r2SCAN+U gives monoclinic Bi1 Cr1 F5 (C2/c) a mean Bader basin volume (Bi) of 17.4 Å³, a mean Bader basin volume (Cr) of 11.3 Å³ and a mean Bader basin volume (F) of 16.6 Å³.

r2SCAN gives orthorhombic Bi4 Rh5 Sr2 (Fmmm) a states at the Fermi level of 0.51 per eV per atom.

r2SCAN gives monoclinic As1 Ru1 Te1 (P21) an electron mass (along b) of 1.2 m_e, an electron mass (at 6° from a) of 1.4 m_e and an electron mass (at 6° from the normal to the ab plane) of 2.2 m_e.

r2SCAN+U+rVV10 predicts that triclinic Br8 Cu2 K1 Pd1 (P-1) has a states at the Fermi level per eV per atom of its element (Cu 3d) of 0.44, a states at the Fermi level per eV per atom of its element (Pd 4d) of 0.51 and a states at the Fermi level per eV per atom of its element (Br 4p) of 0.29.

r2SCAN gives monoclinic Pd5 Pt4 V2 (P2/m) a plasma frequency of 3.19 eV, a rms Fermi velocity of 2.58 ×10⁵ m/s, a resistivity times mean free path of 14.5 ×10⁻¹⁶ Ω m², a lowest plasma frequency of 2.21 eV, a highest plasma frequency of 4.29 eV and a resistivity times mean free path along best axis of 9.37 ×10⁻¹⁶ Ω m².

r2SCAN+U predicts that triclinic Cl6 Li1 Na2 Ni1 (P1) has a net moment of 0.10 μB per atom.

r2SCAN predicts that FeNi7 (Fm-3m) has an elastic constant (C11) of 300 GPa, an elastic constant (C12) of 172 GPa and an elastic constant (C44) of 143 GPa.

HSE06 gives monoclinic SiS2 (silicon(IV) sulfide) (P21/c) a calculated least direct gap of 4.29 eV and a calculated band gap with spin-orbit coupling of 4.08 eV.

r2SCAN gives rhombohedral Fe8 Mg1 Sc3 (R3m) a plasma frequency of 3.14 eV, a rms Fermi velocity of 3.36 ×10⁵ m/s, a resistivity times mean free path of 21.3 ×10⁻¹⁶ Ω m², a lowest plasma frequency of 3.12 eV, a highest plasma frequency of 3.16 eV and a resistivity times mean free path along best axis of 20.3 ×10⁻¹⁶ Ω m².

r2SCAN gives Cu3Au4Al (I4/mmm) a mean interband ε2 from 800 to 2500 nm of 18.

r2SCAN predicts that Li3TmBi2Se6 (C2/m) has an electrons per atom (filled shells, Tm 5d) of 1.8, an electrons per atom (filled shells, Bi 6s) of 2.0, a band centre from the valence band top (filled shells, Bi 6s) of -10.10 eV, an electrons per atom (filled shells, Bi 6p) of 2.2, an electrons per atom (filled shells, Se 4p) of 4.8 and a band centre from the valence band top (filled shells, Se 4p) of -2.15 eV.

r2SCAN+rVV10 gives tetragonal Bi (elemental bismuth) (I4/mmm) a plasma frequency of 8.96 eV, a rms Fermi velocity of 15.3 ×10⁵ m/s, a resistivity times mean free path of 9.61 ×10⁻¹⁶ Ω m², a lowest plasma frequency of 5.09 eV, a highest plasma frequency of 10.37 eV and a resistivity times mean free path along best axis of 7.30 ×10⁻¹⁶ Ω m².

r2SCAN gives triclinic Ba1 H2 O14 P4 Si1 (P-1) an electrons per atom (filled shells, Ba 5p) of 6.0, a band centre from the valence band top (filled shells, Ba 5p) of -9.75 eV, an electrons per atom (filled shells, H 1s) of 0.4, a band centre from the valence band top (filled shells, H 1s) of -7.50 eV, an electrons per atom (filled shells, Si 3p) of 1.0 and a band centre from the valence band top (filled shells, Si 3p) of -6.91 eV.

r2SCAN+rVV10 gives tetragonal Cs4 O5 Re1 (I4) a volume of 22.6 Å³ per atom.

r2SCAN predicts that AgTa(PO4)2 (C2/m) has a mean Bader charge (Ag) of 0.73 e, a mean Bader charge (Ta) of 3.17 e, a mean Bader charge (P) of 3.90 e and a mean Bader charge (O) of -1.46 e.

r2SCAN gives monoclinic C3 Sc2 Ta1 (C2/m) an interband ε2 (0.5 eV) of 53, an interband ε2 (0.75 eV) of 36, an interband ε2 (1 eV) of 17, an interband ε2 (1.25 eV) of 13, an interband ε2 (1.5 eV) of 13 and an interband ε2 (2 eV) of 11.

r2SCAN gives tetragonal Al2 Fe3 W1 (P4/mmm) an energy of formation of -0.09 eV per atom.

r2SCAN gives monoclinic Ba1 Cu1 Ir1 O6 (C2) an electrons per atom (filled shells, O 2p) of 4.9 and a band centre from the valence band top (filled shells, O 2p) of -3.14 eV.

HSE06 gives rhombohedral I6 K1 Rb2 V1 (R-3) a calculated least direct gap of 1.99 eV and a calculated band gap with spin-orbit coupling of 1.76 eV.

r2SCAN predicts that tetragonal Cu1 In3 Zr12 (P4/mmm) has a bulk modulus of 100 GPa.

r2SCAN+U predicts that monoclinic Mn1 O6 Sc2 Ti1 (P21/c) has an energy of formation of -3.32 eV per atom.

r2SCAN predicts that tetragonal La2 Ni3 Ru1 Si4 (P-4m2) has a nearest neighbours (Ni–Si) of 2.36 Å, a nearest neighbours (Ru–Si) of 2.39 Å and a nearest neighbours (La–Ni) of 3.11 Å.

r2SCAN+rVV10 shifted to the HSE06 gap gives orthorhombic Ba1 Br8 Ce1 K2 (Pmmm) a calculated onset above band gap of 0.50 eV, an onset of direct absorption at 10 per μm of 1.98 eV, a direct absorption at 589 nm of 15 per μm and an efficiency of an ideal solar cell 0.5 μm thick by direct absorption of 19.6 %.

r2SCAN+rVV10 shifted to the HSE06 gap gives (BCl3)(BI2Cl) (Pm) a refractive index at 589 nm (along b) of 1.61, a refractive index at 589 nm (at 5° from a) of 1.85 and a refractive index at 589 nm (nearly perpendicular to the ab plane) of 1.94.

r2SCAN predicts that tetragonal Pt1 Rh1 V2 (P4/mmm) has a bulk modulus of 224 GPa.

r2SCAN predicts that hexagonal Ni6 Sc1 Sn6 (P6/mmm) has a unscreened plasma energy of free electrons of 3.11 eV, a least unscreened plasma energy over polarisations of 2.76 eV, a lowest plasmon of 15.74 eV, a sunlight absorbed by an opaque piece of 46 %, a daylight through a 10 nm film of 22 % and a width of hyperbolic range of 0.00 eV.

r2SCAN gives Hf2Co3Ni (R-3m) a colour CIELAB (L*) of 82, a colour CIELAB (a*) of 0.00, a colour CIELAB (b*) of 4 and a colour CIELAB (C*) of 4.

r2SCAN predicts that WNiPd4 (C2/c) has a volume of 14.2 Å³ per atom.

r2SCAN+rVV10 predicts that C6H8F5NS (P-1) has a field gradient Vzz (N) of 2.12 ×10²¹ V/m², a field gradient's asymmetry (N) of 0.18, a quadrupole coupling size (N) of 1.05 MHz, a highest NQR line (N) of 0.833 MHz, a field gradient Vzz (S) of -14.7 ×10²¹ V/m² and a field gradient's asymmetry (S) of 0.14.

r2SCAN gives SrCaPd2Ga2 (P-3m1) a states at the Fermi level of 0.60 per eV per atom.

r2SCAN + SOC predicts that Sr6Al7O16F (I-42d) has a valence spin splitting of 0.00 meV and a conduction spin splitting of 0.00 meV.

r2SCAN shifted to the HSE06 gap predicts that monoclinic Y(SO4)(OH) (yttrium sulfate hydroxide) (P21/c) has a refractive index at 589 nm (along b) of 1.70, a refractive index at 589 nm (at 56° from a) of 1.71 and a refractive index at 589 nm (at 14° from c) of 1.71.